DFT results

Formula, Space group, Case, Theory, Remark, Total magnetic moment per atom [Bohr magnetons per atom]
AlV4Se8, "F-43m, #216", -, HSE06 hybrid DFT, -, 0.38
Ga5Co4Rh(110) surface, "P4/mmm, #123", slab thickness = 8.2 Å, HSE06 hybrid DFT, -, 0.61
AlCo2MnSc2, "C2/m, #12", -, AM05, -, 0.44
NiPt2Fe3(010) surface, "C2/m, #12", slab thickness = 7.9 Å, HSE12s, -, 2.00
Ni5Ge(010) surface, "Cmmm, #65", slab thickness = 20.7 Å, HISS, "doubtful: the cells may be in different spin or electronic states, so their differences needn't come from the stated change", 0.53
FeNaH3, "P63/mmc, #194", -, r2SCAN meta-GGA, -, 0.40
SrCaNi4F12, C2/m, -, r2SCAN+rVV10, -, 0.44
ZnCoY2(110) surface, "P4/mmm, #123", slab thickness = 9.6 Å, r2SCAN meta-GGA, -, 0.14
Ni5Au, Cmmm, -, DFT (PBEsol), -, 0.47
B1 USb, -, -, PBEsol+SOC, -, 1.07
Heusler MnRu2Ga, Fm-3m, -, SOGGA, not the ground state, 0.54
Rh3Co5, P2/m, -, BEEF-vdW, -, 1.34
CuYP, -, "thin (11-20)-oriented layer, thickness: approx. 8 Å, indexing: ordered cell, substitution: Co for outermost Cu", r2SCAN meta-GGA, -, 0.12
Ti2WO6(10-10) surface, "P-31m, #162", slab thickness = 4.3 Å, HSEsol, -, 0.22
Ni8Sb(001) surface, "I4/mmm, #139", slab thickness = 3.6 Å, r2SCAN+rVV10, -, 0.54
GaNiAg2F8(010) surface, "Cmmm, #65", slab thickness = 11.1 Å, r2SCAN+rVV10, -, 0.08
B2 CoSc, -, -, DFT-LDA, -, 0.00
AlFe3Sc2(10-10) surface, "P63/mmc, #194", slab thickness = 12.9 Å, DFT (PBEsol), -, 0.66
MnCuCs2I6, "I4/mmm, #139", -, HSE06 hybrid DFT, -, 0.40
Fe3AlGe, R-3m, "(10-11) surface, 16.8 Å film", r2SCAN meta-GGA, -, 1.40
Ga6FeY2, "Fm-3m, #225", -, HSE06 hybrid DFT, -, 0.28
Pt2RhTi3, -, "thin (110)-oriented layer, approximately 8 Å in thickness, {110}-oriented in the parent tetragonal frame, palladium in place of the outermost platinum", DFT (PBEsol), doubtful, 0.03
Ni4ZnO5, C2/m, -, HISS, not the ground state, 0.80
CuCoMo2Nb2Ti2, "P-4m2, #115", -, WC, -, 0.07
MnPdCaGe2(100) surface, "I-4m2, #119", slab thickness = 8.3 Å, HSE06 hybrid DFT, -, 0.82
V3Se2S2, "Cm, #8", -, MS-PBEl, "doubtful: the cells may be in different spin or electronic states, so their differences needn't come from the stated change", 0.27
Ni2Fe2Mn, "R-3m, #166", -, DFT-LDA, -, 1.78
BaRhCu2, -, "(11-20) film, about 8 Å thick (on the ordered crystal's own axes), with Ni for the outermost Cu", r2SCAN meta-GGA, -, 0.26
VTiO4, "P21/m, #11", -, DFT (PBEsol), -, 0.17
Mn2TiS6, "C2/m, #12", -, TM, -, 0.66
μ-Fe7Ta6(10-11) surface, -, slab thickness = 4.1 Å, DFT (PBEsol), -, 0.59
AgNiPt2(11-20) surface, "R-3m, #166", slab thickness = 5.5 Å, HSE06 hybrid DFT, -, 0.49